* low-density a-InGaZnO4 (ρ = 4.75 g/cm³), O atom (bonded to 2 In, 1 Ga and 1 Zn at 1.88 to 2.45 Å), defect-free, melt-quenched sample 6: DFT (r2SCAN) (remark: such values missed their lab check; a learned potential made the glass) ¹⁷O NMR quadrupolar coupling parameter C_Q -4.33 MHz, ηQ 0.85